{"formula": "tetragonal P42/nmc Hf0.5Zr0.5O2 with Gd substituting 6.25% of the cation sites and charge-compensating vacancies on 1.56% of the O sites", "case": "clamped to the polar phase's (001) plane at -3% biaxial strain, in its own lowest orientation, one quasi-random Hf15Zr15Gd2O63 cell", "xc": "r²SCAN+rVV10", "average Bader charge per Gd atom [e]": 2.21, "average Bader charge per Hf atom [e]": 2.72, "average Bader charge per Zr atom [e]": 2.70, "average Bader charge per O atom [e]": -1.36}